First-principles data

1. BiSbI6, sheet: DFT (r2SCAN) lowest optical phonon at the zone centre (negative if imaginary) 30.25 cm⁻¹
2. AgInCl4 [C2/m, No. 12], (100) plane strained biaxially by -1.5%: DFT (LDA) lowest optical phonon at the zone centre (negative if imaginary) 38.68 cm⁻¹
3. W2MoS6 [P3m1, No. 156]: PET-MAD-S 1.6+D3(BJ) (machine-learned potential) lowest optical phonon at the zone centre (negative if imaginary) 20.74 cm⁻¹
4. IrNiGeSi [Pmn21, No. 31]: PET-OMat-S (machine-learned potential) lowest optical phonon at the zone centre (negative if imaginary) 82.64 cm⁻¹
5. ordered Ge0.25Si0.75 [P21/m, No. 11], pressurized to 1.5 GPa: PET-OMat-S (machine-learned potential) lowest optical phonon at the zone centre (negative if imaginary) 70.62 cm⁻¹
6. Ba3Mg2CdB3O9F3 [R3, No. 146]: SevenNet-0 (machine-learned potential) lowest optical phonon at the zone centre (negative if imaginary) 42.51 cm⁻¹
7. BaN2 [I4/mmm, No. 139]: DFT-PBE lowest optical phonon at the zone centre (negative if imaginary) 204.5 cm⁻¹
8. LiCdF3 [Pm-3m, No. 221]: DFT (r2SCAN) lowest optical phonon at the zone centre (negative if imaginary) -68.43 cm⁻¹, mean electronic relative permittivity 2.950, long-wavelength refractive index (mean over directions) 1.718, birefringence (extraordinary less ordinary index) 0.000
9. Ti2ZnSn [Pmmm, No. 47], pressurized to 6 GPa: PET-OMat-S (machine-learned potential) lowest optical phonon at the zone centre (negative if imaginary) 116.3 cm⁻¹
10. alpha-Zr [P63/mmc]: DFT-PBEsol lowest optical phonon at the zone centre (negative if imaginary) 66.33 cm⁻¹
11. Ag2CaH2Cl2 [P4/mmm, No. 123]: PBE+D3(BJ) lowest optical phonon at the zone centre (negative if imaginary) -831.5 cm⁻¹
12. AgBiPI [R3m, No. 160]: MACE-MPA-0+D3(BJ) (machine-learned potential) lowest optical phonon at the zone centre (negative if imaginary) 40.03 cm⁻¹